When an isolated sheet of Sn$_{3}$PbS$_{2}$Se$_{2}$ is calculated with LDA (remark: doubtful), the energy of mixing from Sn2SSe and Pb2SSe as such sheets is 7.819 meV/atom.